Compound  Space group  System  Method  Remark  Result
chalcopyrite silver gallium selenide  -  vacancy on the Se sublattice (VSe)  HSE06  -  ε(0/2+) − E<sub>v</sub> 0.55 eV; E<sub>c</sub> − ε(0/2+) 0.88 eV; ε(-/0) − E<sub>v</sub> 1.19 eV; E<sub>c</sub> − ε(-/0) 0.24 eV
monoclinic zirconia  P2<sub>1</sub>/c, #14  vacancy on the Zr sublattice complexed with a Cl substitutional on O (VZr–ClO)  PBE0  Cl_O–v_Zr(+1) can rearrange into a lower defect; the host may rearrange around Cl_O–v_Zr(+1); Cl_O–v_Zr can rearrange into a lower defect  ε(-/+) − E<sub>v</sub> 1.81 eV